We ran harmonic transition-state theory on optB88-vdW//rev-vdW-DF2 on the reaction Sc(N(CH3)2)* → Sc* + N(CH3)2* on Sc/Si-terminated ScSi(010) (axes c < a < b) (remark: the same calculation in rev-vdW-DF2 missed its lab check on barriers; only an estimate, as no saddle converged) and found that its log10 of the rate constant of the forward reaction in s⁻¹ at 200 °C is 1.5, its log10 of the rate constant of the forward reaction in s⁻¹ at 300 °C is 3.4, its log10 of the rate constant of the forward reaction in s⁻¹ at 400 °C is 4.7 and its log₁₀(k_−1/s⁻¹), reverse step, per site with θ = 1 for each reacting adsorbate, T = 300 °C is 10.8. We ran RPBE//rev-vdW-DF2 on the Ir(100)-mediated conversion of Ir(cyclo[C(CH₂CH₂)CHCHCHCH])(1,3-CHD)* to Ir(1,3-CHD)* and cyclo[C(CH₂CH₂)CHCHCHCH]* (chd: 1,3-cyclohexadiene) (remark: this method puts whole depositions too far uphill; an adsorbate's ring lies on the surface, and has nearly left its metal) and found that its ΔE of reaction with adsorbates at infinite separation is -1.14 eV.